DFT results

When Ta at the bcc W Σ5 (310)[001] symmetric tilt GB (solute concentration at the boundary of 1 atom/0.79 nm²) is calculated with DFT-r2SCAN (remark: not checked against measurements), the surface segregation energy from a substitutional site in bulk W, solute at its most stable site on either fracture surface (negative if bound) is -0.36 eV.